amorphous SiO2 with 4.1 Si-CH3 groups/nm², surface Si atom (bonded to 4 O; 2.2 Å below the adsorbate-free surface's top heavy atom) beside reacted RuO4 (turned into CH3O4Ru (with CH3 from the slab, on Si)), surface coverage 0.69 nm⁻² by r²SCAN+rVV10 (remark: one small patch, and a learned potential made the glass; other products may be lower) → smallest bonded Si–O distance 1.60 Å, d_max(Si–O) 1.64 Å
amorphous indium-zinc oxide (1:1 In:Zn), Zn atom (bonded to 4 O; 3.37 Å from the defect) at an O vacancy holding one H (charge +1; as H on metal; the missing O was bonded to 3 In and 1 Zn; nearest metals Zn at 1.9 Å, In at 2.2 Å, In at 2.6 Å, In at 2.7 Å and Zn at 2.7 Å) by HSE06 on r²SCAN geometries (remark: such values missed their lab check; a learned potential made the glass) → C_Q(⁶⁷Zn) -29.4 MHz
a-SiO_x with x = 1.75 (simulation cell: Si40O70), reaction Si-O + HF → Si-F + H-O of one molecule with one Si-O bond, min. found across such bonds by PBE0-D3(BJ) on r²SCAN+rVV10 geometries (remark: barely checked against measurements; the glass is a bond-switching model; probably about 0.2 eV too low, to judge by coupled cluster on molecules) → ETS (vs. free gas + empty glass) 0.31 eV
gaseous SO2⁺, doublet, cation of: sulfur dioxide by ωB97X-D3(BJ) → S Hirshfeld charge 0.91 e, Hirshfeld atomic charge of each O 0.04 e, Hirshfeld spin on S 0.39, Hirshfeld spin population per O atom 0.31
amorphous multicomponent oxide with In, Ga and Zn cations in a mole ratio of 4:2:3, O atom (bonded to 1 In, 1 Ga and 2 Zn; 2.87 Å from the defect) at an O vacancy holding one H (charge -1; as H on metal; the missing O was bonded to 3 In; nearest metals In at 1.7 Å, In at 2.1 Å, In at 2.3 Å, Ga at 3.0 Å and Zn at 3.1 Å) by r2SCAN (remark: not checked against measurements; a learned potential made the glass; it may ionize in a larger cell; metals trap two of the electrons, and in HSE06 such forms are almost never as stable as charge +1; without the cell's charged background, about 0.2 eV higher per unit of positive charge; with the core hole its sign may differ) → O 1s BE shift (initial state only) vs. mean O BE of the defect-free film -0.02 eV, initial-state O 1s core-level shift (CLS) from the same atom's binding energy in the pristine structure 0.29 eV
amorphous In-Ga-Zn oxide (In:Ga:Zn = 5:1:3), O atom (bonded to 2 In and 2 Zn; 3.08 Å from the defect) at an O vacancy holding one H (charge +1; as H on metal; the missing O was bonded to 2 In, 1 Ga and 1 Zn; nearest metals Ga at 2.0 Å, In at 2.3 Å, In at 2.5 Å, Zn at 2.5 Å and In at 3.4 Å) by r2SCAN (remark: not checked against measurements; a learned potential made the glass; without the cell's charged background, about 0.2 eV higher per unit of positive charge; with the core hole its sign may differ) → O 1s BE shift (initial state only) vs. mean O BE of the defect-free film 0.08 eV, initial-state O 1s core-level shift (CLS) from the same atom's binding energy in the pristine structure 0.26 eV
regular C-C bond with added 2 F near the interface of SiO2 on the polar faces of 4H-SiC (model 4), depth 1.1 Å in the 4H-SiC, SiO2 on Si-face (0001), interface 1 by HSE06 (remark: one site in one model; the passivant doesn't stay bonded at the defect; not checked against measurements) → binding energy (positive if bound) relative to 2 separate atoms of interstitial F 7.2 Å into the 4H-SiC (Fermi level at the CBM of 4H-SiC) 4.89 eV
fcc Al(111) / Al-terminated θ-CuAl2(110) junction, listed bottom to top, 3:1 surface-cell match, strain ≤ 1%, close-packed rows parallel by PBEsol (remark: the same calculation in r2SCAN missed its lab check; an idealized interface) → Al/CuAl2 work of adhesion, Al lower and CuAl2 upper 1.96 J/m^2
the first transition state in the aqueous cleavage of the In-As bond of In(OH)2(H2O)-AsH2 (a cluster model of InAs) by HCl, 3 further explicit waters, etchant at 1 mol/L, its parts already together, a path on which the metal first binds the new group; at this point: In-Cl forms by B3LYP-D4/C-PCM → length of the In–As bond to the leaving group 2.584 Å, imaginary-mode frequency νi (magnitude) 68 1/cm, incipient In–Cl bond length 3.078 Å, angle of the bond being formed to the leaving-group bond 85 deg
HfCl4 adsorbate on a clean amorphous HfO2 substrate, coverage 0.84 per nm², reacted: split into HfCl3 (on Hf and O) and Cl (on Hf), 1 Hf-Cl bond opened by rev-vdW-DF2//r²SCAN+rVV10 (remark: not checked against measurements; one small patch, and a learned potential made the glass; other products may be lower) → reactive adsorption energy from the gas (negative if exothermic) -3.44 eV
diamond cubic Si (space group Fd-3m), interstitial Sc, charge 0, spin 3/2, about Td symmetry, nucleus: Si with 4 Si at 2.35 to 2.36 Å, 5.96 Å from the atom with the most spin, mean of 12 alike by HSE06 (remark: the ground state is unsure; sensitive to the k-mesh; the isotropic part lacks core polarization) → isotropic hyperfine constant a(²⁹Si) -5.65 MHz, anisotropic ²⁹Si hyperfine constant b (A∥ = a + 2b) -0.17 MHz
Lu-substituted InGaZnO4 (R3m, 25% of the Ga sublattice, 3.1×10²¹ cm⁻³), crystal with separate Ga and Zn layers, neutral dopants in a periodic supercell, undoped r2SCAN lattice parameters, without SOC by LAK on r²SCAN geometries (remark: not checked against measurements) → ΔEV on doping (host-core aligned) 0.009 eV, valence-band-edge spectral weight after doping 96 %, Lu contribution to the valence band maximum 0.7 %, shift of the conduction band minimum on doping, referenced to the host atomic cores 0.180 eV, spectral weight PKm(k) of the conduction band edge state 94 %, Lu character at the bottom of the conduction band 2.9 %
surface-bound COH on silicon-terminated TaSi2(10-12) by r²SCAN+rVV10//rev-vdW-DF2 (remark: the same calculation in rev-vdW-DF2 missed its lab check) → reaction energy to form it from the gases CH4, H2O and H2 1.97 eV
inner-sphere complex formation in water ([Mo(H2O)6]³⁺ + Cl⁻ ⇌ [MoCl(H2O)5]²⁺ + H2O) by r²SCAN-D4/SMD//B3LYP-D4 with 12 explicit outer waters (remark: the same calculation in ωB97M-V/SMD missed its lab check; the method's mean absolute error on like measurements is 1.9 log units) → common logarithm of the equilibrium binding constant at 25 °C 2.2
the sublimation W2(O2CCF3)4(s) → W2(O2CCF3)4(g), molecules joined by long bonds, space group P-1, 1 formula unit per primitive cell, hypothetical packing copied from the Mo analogue by r²SCAN-D4//rev-vdW-DF2 (remark: the same calculation in rev-vdW-DF2 missed its lab check on differences between like compounds) → sublimation energy at 0 K without ZPE 146.5 kJ mol⁻¹, molar enthalpy of sublimation at T = 298 K 139.8 kJ mol⁻¹, D4 dispersion contribution to the static sublimation energy 73.4 kJ mol⁻¹
tetragonal Ca2Cu6P5 (space group I4/mmm), cell and coordinates from the r²SCAN meta-GGA by PBEsol + Boltzmann transport with a constant mean free path (remark: the same calculation in r2SCAN missed its lab check) → apparent carrier density 1/(e·abs(⟨RH⟩)) at 295 K 1.14 ×10²² cm⁻³, μH(295 K) per nm of mean free path 1.97 cm² V⁻¹ s⁻¹
Zr(N(CH3)2)Cp adsorbed on Si-terminated ZrSi2(021) (axes c < a < b) by rev-vdW-DF2 → carbon–carbon bond length in the adsorbate 1.42 Å
the reaction AlCpI* → AlI* + (Cp)* on Al-terminated γ-TiAl(110) by harmonic transition-state theory on RPBE//rev-vdW-DF2 → log10 of the forward rate constant in s⁻¹ at 200 °C 8.5, log10 of the forward rate constant in s⁻¹ at 300 °C 9.2, log10 of the forward rate constant in s⁻¹ at 400 °C 9.7, log10 of the reverse rate constant in s⁻¹ at 300 °C, per site at unit coverages 9.5
cubic Ag (space group Fm-3m), oxygen interstitial at an intrinsic-type stacking fault with (111) fault plane by PBEsol on rescaled r²SCAN geometries (VASP) (remark: not checked against measurements) → minimum segregation energy over the fault sites (E_seg < 0 when bound) -0.208 eV
amorphous In-Ga-Zn oxide (In:Ga:Zn = 4:1:1), O atom (bonded to 3 In and 1 Ga; 3.08 Å from the defect) at an O vacancy holding one H (charge +1; as H on metal; the missing O was bonded to 2 In, 1 Ga and 1 Zn; nearest metals Ga at 2.0 Å, Zn at 2.2 Å, In at 2.4 Å, In at 2.6 Å and In at 2.8 Å) by r2SCAN (remark: such values missed their lab check; a learned potential made the glass) → electric quadrupole coupling constant C_Q of the O-17 nucleus 3.80 MHz, EFG asymmetry parameter η 0.49
amorphous multicomponent oxide with In, Ga and Zn cations in a mole ratio of 10:1:1, O atom (bonded to 4 In; 3.24 Å from the defect) at an O vacancy holding one H (charge -1; as H on metal; the missing O was bonded to 4 In; nearest metals In at 2.2 Å, In at 2.2 Å, In at 2.2 Å, In at 2.3 Å and In at 3.6 Å) by LAK on r²SCAN geometries (remark: such values missed their lab check; a learned potential made the glass; it may ionize in a larger cell; metals trap two of the electrons, and in HSE06 such forms are almost never as stable as charge +1) → electric quadrupole coupling constant C_Q of the O-17 nucleus -0.75 MHz
scission of PH* to H* + P* on MnP-structured RhSi(011) with Si termination (axes b < a < c) by optB88-vdW//rev-vdW-DF2 (remark: not checked against measurements) → reaction energy relative to isolated adsorbed species, without coadsorbate interactions -0.12 eV
gas-phase dissociative ionization e⁻ + Si(NMe2)(OH) → Si(OH) + NMe2⁺ + 2 e⁻ by r²SCAN-D4//ωB97X-D3(BJ) (remark: not checked against measurements; a ground state's spin is unsure; the ion is taken intact, though it has a lower isomer) → thermodynamic threshold energy at 0 K 12.39 eV
BN(C(CH3)(NCH(CH3)2))(CH(CH3)2) on Cu(111) by rev-vdW-DF2 → net Bader charge of the adsorbate -0.02 e, ΔΦ upon adsorption (1 adsorbate per 1.41 nm²) -1.35 eV, highest adsorbate normal-mode frequency (harmonic approximation) 3133 1/cm
amorphous InGaZnO4 surface with an OH density of 6.9 nm⁻², reaction O-H* + O-Zr(NEtMe)3* → (O)2Zr(NEtMe)2* + HNEtMe (later ligand exchange; following O-H* + Zr(NEtMe)4 → O-Zr(NEtMe)3* + HNEtMe; the grafted Zr is bonded to one O and one OH of the surface), 1.16 nm² surface cell by rev-vdW-DF2//r²SCAN+rVV10 (remark: r2SCAN+rVV10 missed its lab check on barriers; a higher saddle may lie on the way; may be largely strain; one patch of a glass that a learned potential made; the saddle covers only a later part of the step; the saddle may be that of another motion) → E_act, measured from the start of the reaction coordinate 0.07 eV
amorphous multicomponent oxide with In, Ga and Zn cations in a mole ratio of 1:1:2, Zn atom (bonded to 4 O; 2.46 Å from the defect) at an O vacancy holding two H (charge +2; as one H on metal and a hydroxyl; the missing O was bonded to 2 In and 2 Zn; nearest metals In at 2.0 Å, Zn at 2.5 Å, In at 2.8 Å, Zn at 3.1 Å and Zn at 3.5 Å) by HSE06 on r²SCAN geometries (remark: such values missed their lab check; a learned potential made the glass; the sign means little, as η is near 1) → C_Q(⁶⁷Zn) -23.8 MHz
amorphous indium-zinc oxide (1:3 In:Zn), H atom (neighbours Zn at 1.61 Å (which has 3 O), Zn at 1.76 Å (4 O); nearest O at 2.67 and 2.73 Å; H at 1.84 Å) at an O vacancy holding two H (charge +1; as two H on metals; the missing O was bonded to 2 In and 2 Zn; nearest metals Zn at 1.8 Å, Zn at 2.4 Å, In at 2.5 Å, In at 2.6 Å and Zn at 2.7 Å) by HSE06 on r²SCAN geometries (remark: a learned potential made the glass; the structure isn't a minimum in HSE06; this form is never the stable one in HSE06) → integrated s spin density within the atom's PAW sphere 0.045 electrons
Ni at the Σ3 (111)[1-10] symmetric tilt grain boundary in bcc Mo, replacing Mo, 1.45 solute atoms per nm² by r²SCAN + Landauer transport (remark: this method missed its lab check on pure metals' clean boundaries) → segregation-induced change in GB specific resistance -0.008 fΩ m², RA 0.777 fΩ m², average probability of electron reflection 48.5 %, area-normalised Landauer conductance, G/A 0.6240 ×10¹⁵ S/m²
the reaction I2* → 2 I* on Si-terminated IrSi(011) (axes b < a < c) by harmonic transition-state theory on RPBE//rev-vdW-DF2 (remark: the saddle is mainly another motion than the bond's breaking) → log10 of the forward rate constant in s⁻¹ at 200 °C 11.1, log10 of the forward rate constant in s⁻¹ at 300 °C 11.3, log10 of the forward rate constant in s⁻¹ at 400 °C 11.4, log10 of the reverse rate constant in s⁻¹ at 300 °C, per site at unit coverages -3.7, base-10 logarithm of the reactive sticking coefficient at 300 °C -0.2
*CH2CH → *CH2C + *H on Mo3Si(110) (Si-terminated) by harmonic transition-state theory on rev-vdW-DF2 (remark: this method missed its lab check on barriers) → log10 of the forward rate constant in s⁻¹ at 200 °C 7.7, log10 of the forward rate constant in s⁻¹ at 300 °C 8.6, log10 of the forward rate constant in s⁻¹ at 400 °C 9.3, log10 of the reverse rate constant in s⁻¹ at 300 °C, per site at unit coverages 10.4
fully passivated Ge(100)-2×1 with one OH on each dimer atom along one side of the row and one H on each along the other, band of the Ge-O stretch of OH bonded to Ge (one mode per cell) at the reacting site after the step O-H* + Hf(NEtMe)4 → O-Hf(NEtMe)3* + HNEtMe, cell area 1.3 nm² by PBEsol (remark: not checked against measurements; the product may have lower forms; rough, from few k-points) → absolute IR intensity A per cell (E ∥ surface, both directions summed) 28 km/mol
Rh (space group Fm-3m), free-standing 0.67 nm thick (110) film, 5 atomic layers, with 9.8 N atoms/nm² adsorbed in an ordered layer on the top face, 300 K, current along [001] by r2SCAN (remark: not checked against measurements; magnetic here, unlike the bulk, perhaps spuriously; functionals differ widely on its moments) → G_ball/W (ΔEF = -0.2 eV) 9.38 G₀/nm, G_ball/W (ΔEF = -0.1 eV) 9.47 G₀/nm, G_ball/W (ΔEF = +0.1 eV) 10.0 G₀/nm, G_ball/W (ΔEF = +0.2 eV) 8.44 G₀/nm